Calculated properties

RPBE at r²SCAN's lattice run on bixbyite diindium trioxide (#206), titanium-oxygen pair (Ti_In–Oᵢ), charge +1, C1 symmetry finished: bond length O-O (at the defect) = 1.471 Å